First-principles data

Task: estimate the DFT-PBEsol result for Co2TbSi2 (I4/mmm, no. 139).
Answer: net magnetization 1.2 Bohr magnetons per atom

Q: What does AM05 give for AlOsCl6 (R-3m, no. 166) (remark: not the ground state)?
A: The net magnetization is 0.0 Bohr magnetons per atom.